Computed values

Formula  Symmetry  Case  Theory  Remark  Result  expt.
C15 HfNi2  Fd-3m  -  AM05  -  density of states within about 0.2 eV of the Fermi level 0.633 states/eV per atom  -
ordered W0.5Mo0.5  Cmmm  +1.5% biaxial strain in the (010) plane  PW91  -  density of states within about 0.2 eV of the Fermi level 0.563 states/eV per atom; mean Fermi velocity 7.511 10⁵ m/s; mean in-plane stress, positive in tension 6.451 GPa  -
WTaGe2Si2  P4mm  -  LDA  -  density of states within about 0.2 eV of the Fermi level 0.245 states/eV per atom  -
hcp Ru  P63/mmc  +2.25% shear strain between [0001] and [1-100]  PBEsol  -  density of states within about 0.2 eV of the Fermi level 0.779 states/eV per atom; mean Fermi velocity 6.983 10⁵ m/s; energy relative to the unstrained cell 4.271 meV/atom; shear stress 4.579 GPa  -
hexagonal diamond Sn  P63/mmc  -  PBE  doubtful  density of states within about 0.2 eV of the Fermi level 0.044 states/eV per atom  -
Ag2ZnPbS4  I-42m  +2.4% biaxial strain in the (100) plane, other dimensions held  PBE  doubtful  density of states within about 0.2 eV of the Fermi level 0.292 states/eV per atom  -
HfPtSi2  Pmn21  -2.4% biaxial strain in the (001) plane  PBE  -  density of states within about 0.2 eV of the Fermi level 0.310 states/eV per atom; mean in-plane stress, positive in tension -6.219 GPa  -
NiAs-type MoN  P63/mmc  -  PBEsol  -  density of states within about 0.2 eV of the Fermi level 0.796 states/eV per atom  -
Nb3ZrCN3  Pm  +2.4% biaxial strain in the (001) plane  r²SCAN  -  density of states within about 0.2 eV of the Fermi level 0.417 states/eV per atom  -
CoSe  P63/mmc  -  PBE  -  density of states within about 0.2 eV of the Fermi level 0.968 states/eV per atom; mean Fermi velocity 3.259 10⁵ m/s; spin polarisation near the Fermi level 3.21 %  -
hexagonal FeSe  P63/mmc  -  PBEsol  -  density of states within about 0.2 eV of the Fermi level 1.122 states/eV per atom; mean Fermi velocity 2.966 10⁵ m/s; spin polarisation near the Fermi level -43.75 %; largest spin moment on one atom 2.279 μB  -
ZrCuPb  P63/mmc  -  PW91  -  density of states within about 0.2 eV of the Fermi level 0.399 states/eV per atom  -
ordered CdS0.25Se0.5Te0.25  Pmm2  -  r²SCAN+rVV10  -  density of states within about 0.2 eV of the Fermi level 0.096 states/eV per atom  -
TaMoSe4  -  sheet  LDA  -  density of states within about 0.2 eV of the Fermi level 0.626 states/eV per atom  -
ZnGeNAs  P3m1  at 5 GPa  PBE+D3  -  density of states within about 0.2 eV of the Fermi level 0.491 states/eV per atom  -
ordered ScGe0.5Si0.5  Amm2  +0.5% biaxial strain in the (001) plane  r²SCAN  -  density of states within about 0.2 eV of the Fermi level 0.460 states/eV per atom; mean Fermi velocity 4.808 10⁵ m/s  -
Fe3In  Pm-3m  on the lattice of Pt3In  PBEsol  -  density of states within about 0.2 eV of the Fermi level 0.851 states/eV per atom; mean Fermi velocity 2.516 10⁵ m/s; spin polarisation near the Fermi level -46.20 %; largest spin moment on one atom 2.566 μB  -
GeCdSeTe  P-6m2  on the lattice of GeZnSeTe  LDA  -  density of states within about 0.2 eV of the Fermi level 0.576 states/eV per atom  -
1T-NiTe2  -  -  LDA  -  density of states within about 0.2 eV of the Fermi level 0.562 states/eV per atom  -
calcite-type FeCO3  -  -1.5% uniaxial strain along [1-100]  r²SCAN  -  density of states within about 0.2 eV of the Fermi level 0.827 states/eV per atom; spin polarisation near the Fermi level -100 %; largest spin moment on one atom 3.675 μB; energy relative to the unstrained cell 1.183 meV/atom; uniaxial stress, positive in tension -2.371 GPa  unstrained FeCO3 (calcite type, R-3c): ordered moment = 5 μB (for Fe, neutron diffraction)
GaSn  Imm2  +2% biaxial strain in the (001) plane  r²SCAN  -  density of states within about 0.2 eV of the Fermi level 0.470 states/eV per atom  -
InSn  Pm-3m  -  PBE  -  density of states within about 0.2 eV of the Fermi level 0.509 states/eV per atom; mean Fermi velocity 13.39 10⁵ m/s  -
LiAu2  P-3m1  -  PBEsol  -  density of states within about 0.2 eV of the Fermi level 0.253 states/eV per atom; mean Fermi velocity 11.93 10⁵ m/s; shear modulus (Hill average) 28.61 GPa; Young's modulus (Hill average) 78.93 GPa; elastic constant C11 192.8 GPa; elastic constant C12 128.6 GPa  -
LiCNi3  Pm-3m  -  WC  -  density of states within about 0.2 eV of the Fermi level 1.003 states/eV per atom; largest spin moment on one atom 0.001 μB  -